{"compound": "CuCd2AlTe4", "space_group": "I-42m", "method": "DFT-PBEsol", "lowest optical phonon frequency at Γ (imaginary shown as negative) [cm^-1]": 44.88}
{"compound": "W3Mo4", "space_group": "Fmm2, No. 42", "system": "+1.6% uniaxial strain along [001]", "method": "BEEF-vdW", "mean density of states in a window of roughly ±0.2 eV centred on EF [states/eV per atom]": 0.588}
{"compound": "HfTiVTe6", "space_group": "P3m1, No. 156", "system": "+0.8% biaxial strain in the (0001) plane", "method": "rev-vdW-DF2", "magnetic moment per atom [μB/atom]": 0.13}
{"compound": "Cd2Hg2ZnSe3S2", "space_group": "Cm, No. 8", "system": "+2% biaxial strain in the (100) plane", "method": "PET-OMat-S (machine-learned potential)", "average volume per atom [A^3/atom]": 27.9}